First-principles data

BaSeI (space group Immm, No. 71), in the BaSeBr lattice / HSE06 / calculated E_g: 2.79 eV